First-principles data

Within optPBE-vdW, Mn$_{4}$Co$_{5}$ [I4/mmm, tetragonal] is found to have a total magnetic moment per atom of 2.27 Bohr magnetons per atom.

Within HSE, NiCr$_{2}$S$_{4}$ [C2/m, monoclinic] (remark: doubtful) is found to have a total magnetic moment per atom of 0.57 Bohr magnetons per atom.

Within optB86b-vdW, HgIrF$_{6}$ [R$\bar{3}$, rhombohedral] is found to have a total magnetic moment per atom of 0.13 Bohr magnetons per atom.

BaRuO4 [I41/a] (on the lattice of CaRuO4) was studied in GGA-PBEsol, where its total magnetic moment per atom equals 0.33 Bohr magnetons per atom.

Within r²SCAN, Zn$_{2}$Ni$_{12}$CuAg [Cmmm, orthorhombic] is found to have a total magnetic moment per atom of 0.40 Bohr magnetons per atom.

Within r2SCAN+SOC, VAu$_{3}$ [Pm$\bar{3}$m, cubic] (using the VPt$_{3}$ cell parameters) is found to have a total magnetic moment per atom of 0.89 Bohr magnetons per atom.

Mg$_{2}$LaSmCu$_{4}$ [P$\bar{6}$m2, hexagonal] (uniaxially strained by -1% along [0001]) was studied in optB88-vdW+U, where its total magnetic moment per atom equals 0.76 Bohr magnetons per atom.

Within r²SCAN, Sr$_{2}$Cr$_{2}$O$_{5}$ [Pmmm, orthorhombic] ((001)-layered antiferromagnetic order) (remark: doubtful) is found to have a total magnetic moment per atom of 0.11 Bohr magnetons per atom.

Within GGA-PBEsol, FeIr$_{6}$Al [P4/mmm, tetragonal] (moments aligned ↑↑↓) is found to have a total magnetic moment per atom of 0.10 Bohr magnetons per atom.

Within r²SCAN, KMnBiCl$_{6}$ [P312, trigonal] (in the ferromagnetic phase) is found to have a total magnetic moment per atom of 0.56 Bohr magnetons per atom.

MgMnMo2O8 [P2] (+0.5% biaxial strain in the (010) plane) was studied in mTASK, where its total magnetic moment per atom equals 0.42 Bohr magnetons per atom.

ZnNi$_{5}$ [R32, rhombohedral] was studied in MS-B86bl, where its total magnetic moment per atom equals 0.43 Bohr magnetons per atom.

U$_{2}$BiN$_{2}$ [I4/mmm, tetragonal] ((001)-plane biaxial strain: +0.8%) was studied in HSE, where its total magnetic moment per atom equals 0.69 Bohr magnetons per atom.

Within DFT-LDA, C5H13Cl3N2Mn [P21] is found to have a total magnetic moment per atom of 0.21 Bohr magnetons per atom.

Cr$_{2}$FeGaN [P4/mmm, tetragonal] was studied in r²SCAN, where its total magnetic moment per atom equals 1.50 Bohr magnetons per atom.

Within GGA-PBEsol, MgV$_{2}$P$_{2}$O$_{10}$ [C2/m, monoclinic] (uniaxially strained by -1% along [010]) is found to have a total magnetic moment per atom of 0.13 Bohr magnetons per atom.

FeCo$_{3}$Pt [P2$_{1}$/m, monoclinic] (4 GPa) was studied in GGA-PBEsol, where its total magnetic moment per atom equals 1.57 Bohr magnetons per atom.

Within TASK, Ba2CoF6 [I4/mmm] is found to have a total magnetic moment per atom of 0.33 Bohr magnetons per atom.

CoNi$_{4}$Cu$_{3}$ [P2/m, monoclinic] ((001)-plane biaxial strain: -1%) was studied in WC, where its total magnetic moment per atom equals 0.41 Bohr magnetons per atom.

Within r²SCAN, Fe2ZrGe2 [I4/mmm] is found to have a total magnetic moment per atom of 0.96 Bohr magnetons per atom.

Within r2SCAN+SOC, TaNi [Pm$\bar{3}$m, cubic] (using the TaCu cell parameters) is found to have a total magnetic moment per atom of 0.40 Bohr magnetons per atom.

Within GGA-PBEsol, BiRuO$_{3}$ [Pm$\bar{3}$m, cubic] is found to have a total magnetic moment per atom of 0.17 Bohr magnetons per atom.

Within r²SCAN, Hf2Ir2Co2InSn [P-4m2] is found to have a total magnetic moment per atom of 0.38 Bohr magnetons per atom.

Within r²SCAN, GeV2C2Sn [I-4m2] is found to have a total magnetic moment per atom of 0.58 Bohr magnetons per atom.